First-principles data

Q: What does r2SCAN give for ErRh4B4 (Ccce)?
A: The elongation of the equilibrium crystal shape is 1.05, the Wulff shape flatness is 1.01, the surface area fraction of the dominant form on the equilibrium crystal shape is 28 %, the average surface energy γ_avg of the Wulff particle is 1.93 J/m2, the formation energy E_f of 5 nm NPs is -0.475 eV atom⁻¹ and the sphericity of the Wulff shape is 0.96.

Task: estimate the r2SCAN result for alpha-gallium oxide (remark: with most of the surface rearranged).
Answer: elongation of the equilibrium crystal shape 1, Wulff shape flatness 1.15, surface area fraction of the dominant form on the equilibrium crystal shape 57 %, average surface energy γ_avg of the Wulff particle 1.43 J/m2, formation energy E_f of 5 nm NPs -1.959 eV atom⁻¹ and sphericity of the Wulff shape 0.94

Q: What does r2SCAN+rVV10 give for Cs2ZnTe2 (C2/m, no. 12)?
A: The elongation of the equilibrium crystal shape is 1.05, the Wulff shape flatness is 1.62, the surface area fraction of the dominant form on the equilibrium crystal shape is 26 %, the average surface energy γ_avg of the Wulff particle is 0.19 J/m2, the formation energy E_f of 5 nm NPs is -0.937 eV atom⁻¹ and the sphericity of the Wulff shape is 0.88.

Task: estimate the r2SCAN result for Ti2FeSi2 (C2/m, no. 12).
Answer: elongation of the equilibrium crystal shape 1.05, Wulff shape flatness 1.14, surface area fraction of the dominant form on the equilibrium crystal shape 23 %, average surface energy γ_avg of the Wulff particle 2.02 J/m2 and formation energy E_f of 5 nm NPs -0.421 eV atom⁻¹

Task: estimate the r2SCAN result for HfTaC2 (Fd-3m, no. 227).
Answer: elongation of the equilibrium crystal shape 1, Wulff shape flatness 1, average surface energy γ_avg of the Wulff particle 1.79 J/m2 and formation energy E_f of 5 nm NPs -0.735 eV atom⁻¹

Task: estimate the r2SCAN result for CsSc2Zr2N5 (P21/m, no. 11).
Answer: elongation of the equilibrium crystal shape 1.05 and surface area fraction of the dominant form on the equilibrium crystal shape 93 %

Task: estimate the r2SCAN result for CsBa2W2ReO12 (P-1, no. 2).
Answer: elongation of the equilibrium crystal shape 1.03, Wulff shape flatness 3.32, surface area fraction of the dominant form on the equilibrium crystal shape 61 %, average surface energy γ_avg of the Wulff particle 0.24 J/m2, formation energy E_f of 5 nm NPs -2.547 eV atom⁻¹ and sphericity of the Wulff shape 0.73

Q: What does r2SCAN give for MgPtO2(OH)2 (P21/c, no. 14)?
A: The elongation of the equilibrium crystal shape is 1.14, the Wulff shape flatness is 1.05, the average surface energy γ_avg of the Wulff particle is 1.54 J/m2 and the formation energy E_f of 5 nm NPs is -1.337 eV atom⁻¹.

Task: estimate the r2SCAN+rVV10 result for HgZn3Si21P3 (P-3m1, no. 164).
Answer: elongation of the equilibrium crystal shape 1, Wulff shape flatness 5.13, surface area fraction of the dominant form on the equilibrium crystal shape 73 %, average surface energy γ_avg of the Wulff particle 0.58 J/m2 and formation energy E_f of 5 nm NPs 0.099 eV atom⁻¹

Task: estimate the r2SCAN result for La3Mg3HfTaO12 (Fddd) (remark: with most of the surface rearranged).
Answer: elongation of the equilibrium crystal shape 1.04, Wulff shape flatness 1.01, surface area fraction of the dominant form on the equilibrium crystal shape 43 %, average surface energy γ_avg of the Wulff particle 1.39 J/m2, formation energy E_f of 5 nm NPs -3.317 eV atom⁻¹ and sphericity of the Wulff shape 0.96

Task: estimate the r2SCAN result for Sc3BiAs (P4/nmm, no. 129).
Answer: elongation of the equilibrium crystal shape 1.26, Wulff shape flatness 1, average surface energy γ_avg of the Wulff particle 0.76 J/m2 and formation energy E_f of 5 nm NPs -0.846 eV atom⁻¹

Q: What does r2SCAN give for Ba4Zr4Al14Te (P-3m1, no. 164)?
A: The elongation of the equilibrium crystal shape is 1, the Wulff shape flatness is 4.99, the surface area fraction of the dominant form on the equilibrium crystal shape is 73 %, the average surface energy γ_avg of the Wulff particle is 0.37 J/m2, the formation energy E_f of 5 nm NPs is -0.396 eV atom⁻¹ and the sphericity of the Wulff shape is 0.61.